First-principles data

DFT-PBEsol run on indium gallium oxide (InGaO₃) (space group R3̄, No. 148), +1.6% (0001) biaxial strain, out-of-plane dimension fixed finished: calculated band gap Eg = 1.39 eV [measured: unstrained InGaO3 (β-Ga2O3 type, C2/m): band gap = 3.3 eV (approximate)]
DFT-PBEsol run on MgSn3O4 (space group P4mm) finished: calculated band gap Eg = 1.10 eV
HSE06@PBE run on ordered HfTe₀.₅Se₀.₅S, 2D sheet, +0.5% in-plane biaxial strain finished: VBM depth below vacuum = 6.01 eV
MACE-MPA-0 (machine-learned potential) run on ordered Rb₀.₅Li₀.₅NbO₃ (space group R32, No. 155) finished: atomic volume = 12.9 Å³ per atom
DFT-PBE run on rocksalt indium monotelluride, -3% strain along [001], no Poisson relaxation (remark: doubtful) finished: elastic strain energy = 8.342 meV/atom
DFT-PBEsol run on titanium molybdenum tin sulfide (TiMo₂SnS₈) (space group C2/m, No. 12) finished: atomic volume = 19.5 Å³ per atom
DFT-r2SCAN run on BaHf3O6 (space group P4/mmm) (remark: doubtful: it includes the strain energy of another functional's geometry) finished: ΔHf = -2.99 eV per atom
DFT-PBEsol run on tantalum tungsten vanadium carbide (Ta₂W₃VC₆) (space group Cm, No. 8), -3% equibiaxial strain in (010) finished: atomic volume = 10.0 Å³ per atom